amorphous Ga-Zn oxide (Ga:Zn = 1:2), 24 Ga atoms, defect-free, quenched sample 5
functional: LAK on r2SCAN geometries
remark: such values missed their lab check; a learned potential made the glass
mean absolute ⁷¹Ga quadrupolar coupling constant C_Q over all sites: 16.1 MHz
⟨abs(C_Q)⟩ of ⁷¹Ga over the 18 sites with 4 Ga–O bonds each: 15.5 MHz
⟨abs(C_Q)⟩ of ⁷¹Ga over the 5 sites with 5 Ga–O bonds each: 17.9 MHz

In-Ga-Zn oxide (amorphous, 1:4:1 metal atomic ratio), 48 Ga atoms, sample 5, generated by quenching, no defect introduced
functional: LAK on r2SCAN geometries
remark: such values missed their lab check; a learned potential made the glass
mean absolute ⁷¹Ga quadrupolar coupling constant C_Q over all sites: 15.8 MHz
⟨abs(C_Q)⟩ of ⁷¹Ga over the 30 sites with 4 Ga–O bonds each: 16.2 MHz
⟨abs(C_Q)⟩ of ⁷¹Ga over the 17 sites with 5 Ga–O bonds each: 15.5 MHz